DFT results

formula & system & functional & remark & result \\
\hline
amorphous InGaZnO4 of low density (5.24 g/cm³) & O atom (bonded to 1 In and 3 Zn at 1.93 to 2.31 Å), defect-free, quenched sample 8 & HSE06 on r2SCAN geometries & such values missed their lab check; a learned potential made the glass & ¹⁷O quadrupole coupling constant (C_Q) 1.76 MHz \\
the reaction Mo(CH3C(O)CC(CH3)O)* → Mo* + CH3C(O)CC(CH3)O* on Mo(110) & - & harmonic transition-state theory on rev-vdW-DF2 & this method missed its lab check on barriers & 200 °C forward rate constant, log10(k/s⁻¹) 7.0; 300 °C forward rate constant, log10(k/s⁻¹) 8.0; 400 °C forward rate constant, log10(k/s⁻¹) 8.6; common logarithm of the rate constant of the back reaction in s⁻¹ per site, at 300 °C and unit coverages 4.7 \\
bond-switch-generated a-SiO$_{2}$ of normal density & one N2 molecule, at one cell's lowest site, centred 3.06 Å from the nearest atom of the undisturbed glass, closest contact N to O 2.94 Å, at rest & r2SCAN+rVV10 & the glass is a bond-switching model & net Bader charge on the molecule -0.02 e; intramolecular bond length 1.112 Å; largest atomic displacement u$_{max}$ (glass atoms only) 0.08 Å; glass strain energy 0.01 eV \\
F-terminated amorphous HfO$_{2}$ (6.7 F nm⁻²) & reaction F* + RuO4 → RuO4F* (bound by one of its O in the place of that F), 1.19 nm² cell, gas at 10 Pa & transition-state theory on optB88-vdW//r2SCAN+rVV10 & r2SCAN+rVV10 missed its lab check on sticking probabilities; one patch of a glass that a learned potential made; the slab has a lower form & Arrhenius activation energy for reaction from the adsorbed state (250 °C) 1.67 eV; lg(k/s⁻¹) for the reaction starting from the adsorbed state, 250 °C -4.4; log10(k$_{rev}$/s⁻¹) at 250 °C 10.2; log10(forward TOF / s⁻¹) at 250 °C, without the back reaction -7.8 \\
Zn and Ta co-doped wurtzite AlN (16.7% and 8.33% of cation sites, respectively) & stress-free, one quasi-random Al36Zn8Ta4N48 cell & LDA & - & static k value perpendicular to the c-axis at fixed strain 9.32; clamped static relative permittivity along the c axis 11.24 \\
Al-doped rutile TiO$_{2}$ with 2 Al replacing Ti and 1 O vacancy per 8 formula units & lowest arrangement found, (110) film at 0% biaxial strain, space group Cm, the ideal rutile cell's axes a ≤ b & r2SCAN+rVV10 & this method missed its lab check; r2SCAN+rVV10 missed a lab check of how strain shifts anatase's soft mode; undoped rutile TiO2 comes out much too soft & frequency of the soft mode polarized along a 275 cm⁻¹; soft-mode frequency along the b axis 275 cm⁻¹; wavenumber of the soft transverse optical phonon polarised along c 131 cm⁻¹; soft-mode fraction of the ionic dielectric constant along a 0.15; relative weight of the soft mode in the phonon part of the permittivity (E ∥ b) 0.15; relative weight of the soft mode in the phonon part of the permittivity (E ∥ c) 0.22 \\